Simulation summary

crystal	space group	system	theory	remark	result
LaRhPdGa2	I-4m2	Si substituting for Ga, 1 in 10	GGA-PBEsol	-	substitution energy E_sub -0.57 eV
SnInSbTe4	R3m, #160	two-dimensional crystal, 2-layer stack	HSE06 hybrid DFT	doubtful	E_vac − E_CBM 5.15 eV
WCr2	I4/mmm	(001) surface, 8.8 Å film	PBEsol+DMFT	-	computed energy band gap 0.00 eV
HfZr3S7Se	P3m1, #156	Sc at the Zr position (Sc(Zr)) (site 1 of 3), substituted fraction x = 1/9	r2SCAN+D3(BJ)	-	length of lattice vector a 3.672 Å; lattice constant c 23.24 Å; average of the 6 shortest interatomic distances from the doping site 2.569 Å; change in average atomic volume -1.279 %
TiSi7C8	Cm, #8	neutral Si vacancy (V(Si)) (site 2 of 7), vs. pure elements, 32 atoms/cell	GGA-PBEsol	doubtful: the cell, or its vacuum, may be too small for this result	formation energy E_f 5.49 eV
NbCu2	P6/mmm	-	LDA (VWN)	-	density of states within about 0.2 eV of the Fermi energy 0.307 states/eV per atom; mean Fermi velocity ⟨v_F⟩ 5.424 10⁵ m/s
SrPt2CuSi2	-	(10-10)-oriented film, about 11 Å thick, orientation given in the ordered crystal's axes, with cobalt in place of the outermost platinum	GGA-PBEsol	-	magnetization M 0.13 Bohr magnetons per atom
Ga3Al2N2P3	I-4m2, #119	neutral interstitial Ga (Ga(i)), vs. pure elements, 50 atoms/cell	r2SCAN meta-GGA	-	formation energy E_f 2.59 eV